Computed values

| formula | symmetry | theory | remark | result |
|---|---|---|---|---|
| Ba2MgAlBO6 | R3m, rhombohedral | PBEsol | doubtful: the cell and its end members may not have kept one structure | ΔH_mix relative to Ba2MgB2O6 (R-3m) and Ba2MgAl2O6 (R-3m) 14.41 meV/atom |
| MgHfZn2 | Fm-3m | HSE12 | without LO-TO splitting | top zone-centre optical mode 252 cm⁻¹ |
| YMnFeGe2 | I-4m2 | LAK | - | electronic DOS in a window of about ±0.4 eV centered on the Fermi energy 0.531 states/eV per atom; spin polarisation in the vicinity of the Fermi level -35.71 %; max. atomic spin moment ms 3.580 μB |
| InSbSe3 | Cm, monoclinic | r2SCAN+D3(BJ) | - | cell volume per atom 26.3 Å3/atom |
| SrMgTi2O6 | Fm-3m | r2SCAN+D3(BJ) | - | E_form -3.14 eV per atom |
| Zn3AsBr3 | Pm, monoclinic | r2SCAN+D3(BJ) | without LO-TO splitting | top zone-centre optical mode 305 cm⁻¹ |
| NaCl-type MgTe | - | PET-MAD-S 1.6+D3(BJ) (machine-learned potential) | - | lattice thermal conductivity at room temperature, averaged over x, y and z 6.822 W m⁻¹ K⁻¹; mean phonon thermal conductivity κph at room temperature, excluding phonon-isotope scattering 6.928 W m⁻¹ K⁻¹ |
| BaCaAuAg | Amm2, orthorhombic | PBEsol | - | ν_VRH 0.310; polycrystalline longitudinal sound velocity 2.863 km s⁻¹; S-wave velocity of the polycrystalline material 1.501 km s⁻¹; Debye temperature ΘD from the average sound velocity 162.4 K |
| ZrTa2GaC2 | P63mc, hexagonal | PBEsol | - | electron-phonon resistivity at 300 K 28.7 μΩ·cm |
| MgZn4HgSe4Te2 | Cm, monoclinic | HSE06 | - | calculated Eg 1.74 eV |
| Cs4AuCuAs2 | C2/m | LDA | doubtful: it includes the strain energy of another functional's geometry | E_form -0.42 eV per atom |
| Sr2TeI2 | P-3m1, trigonal | LDA | - | E_form -1.95 eV per atom |